When a (001) film of KNaZnSe2 (about 8 Å thick (on the ordered crystal's own axes)) is calculated with rMS-RPBEl, the electron affinity is 2.06 eV.

When a nanosheet of ZrBrCl is calculated with r2SCAN (remark: doubtful), the electron affinity is 3.07 eV.

When the LaBrI2 (001) surface (P21/m) (22.5 Å thick film) is calculated with WC, the electron affinity is 3.91 eV.

We ran HSE06 on the Ga2Al2BAs5 (11-20) surface (R3m) (7.8 Å thick film) and found that its electron affinity is 3.99 eV.

When the Cu2CdGeSSe3 (010) surface (Cm) (4.0 Å thick film) is calculated with HSE06, the electron affinity is 3.59 eV.

We ran rMS-RPBEl on a nanosheet of arsenic telluride and found that its electron affinity is 4.16 eV.

We ran r2SCAN+D3(BJ) on the magnesium orthosilicate (010) surface (Fddd) (11.6 Å thick film) and found that its electron affinity is 3.14 eV.

When a nanosheet of PbBi2S4 (R-3m) (2-layer stack) is calculated with vdW-DF-cx, the electron affinity is 5.35 eV.

When a (11-20) film of Cs3K2AuAs2 (about 9 Å thick (on the ordered crystal's own axes), with Ag for the outermost Au) is calculated with rev-vdW-DF2, the electron affinity is 2.60 eV.

We ran MS-B86bl on the (11-20) surface of BaCu2Se2 (P-3m1) (4.2 Å film) and found that its electron affinity is 1.81 eV.

We ran PBEsol+SOC on a (001) film of NdTeCl (about 8 Å thick, with S for the outermost Te) and found that its electron affinity is 5.31 eV.

When the (11-20) surface of MgCdZnSe3 (P3m1) (6.2 Å film) is calculated with PBEsol, the electron affinity is 3.79 eV.

We ran mTASK on the cobalt sulfarsenide (010) surface (Pca21) (5.5 Å thick film) and found that its electron affinity is 4.31 eV.

When the americium(III) chloride (0001) surface (P63/m) (8.2 Å thick film) is calculated with LDA+U, the electron affinity is 5.54 eV.

When a sheet of Mo2S3Se (Pmc21) (4 layers) is calculated with vdW-DF3-opt2 (remark: doubtful), the electron affinity is 5.59 eV.

When the CaMnOS (100) surface (Cmc21) (5.6 Å thick film) is calculated with r2SCAN+rVV10 (remark: not the ground state), the electron affinity is 2.74 eV.

When a nanosheet of ZrSeTe (C2/m) (layer number N = 1) is calculated with r2SCAN, the electron affinity is 5.01 eV.

We ran rVV10 on a nanosheet of Sn2PtS6 (C2/m) (2-layer stack) and found that its electron affinity is 5.10 eV.

We ran PBE0@PBE on the ordered Ga0.75Al0.25N (010) surface (Cm) (7.9 Å thick film) and found that its electron affinity is 3.06 eV.

When the (11-20) surface of KRhTe2 (R3m) (10.2 Å film) is calculated with MVS, the electron affinity is 3.54 eV.

We ran HSE06 on the KIrS2 (11-20) surface (P-3m1) (3.7 Å thick film) and found that its electron affinity is 2.65 eV.

We ran HSE06 on the monoclinic germanium dioxide (001) surface (P21/c) (9.6 Å thick film) and found that its electron affinity is 4.77 eV.

We ran WC on the zinc tungstate (010) surface (P21/c) (4.7 Å thick film) and found that its electron affinity is 4.04 eV.

We ran r2SCAN on the CsIF (110) surface (I4/mmm) (6.2 Å thick film) and found that its electron affinity is 2.88 eV.

We ran PBEsol on the InAl2P2Sb (100) surface (Imm2) (12.3 Å thick film) and found that its electron affinity is 4.38 eV.

We ran PBEsol on the ordered In0.5Al0.5Se (100) surface (P-1) (14.8 Å thick film) and found that its electron affinity is 3.92 eV.

We ran HSE06 on the ordered In0.8Al0.2As0.6Sb0.4 (010) surface (Cm) (6.5 Å thick film) and found that its electron affinity is 4.33 eV.

When a sheet of Sn4TeS7 is calculated with r2SCAN+D3(BJ) (remark: doubtful), the electron affinity is 5.42 eV.

When a nanosheet of ordered ZrS0.5Se1.5 is calculated with PBEsol, the electron affinity is 5.26 eV.

When the (100) surface of Cd4HgSeTe4 (Imm2) (4.5 Å film) is calculated with HSEsol, the electron affinity is 3.41 eV.

We ran BEEF-vdW on the ordered AlP0.4As0.4Sb0.2 (010) surface (Cm) (4.0 Å thick film) and found that its electron affinity is 3.81 eV.

When a nanosheet of ordered HfS0.5Se1.5 is calculated with HSE12, the electron affinity is 4.73 eV.